Simulation summary

crystal  space group  method  ρ [g/cm3]  signed distance to the hull of all other phases (positive above) [meV atom⁻¹]  E_coh [eV/atom]
La₃₁PbO₃₂Se₈S₁₆  Pmm2, no. 25  r2SCAN meta-GGA  5.67  24  6.28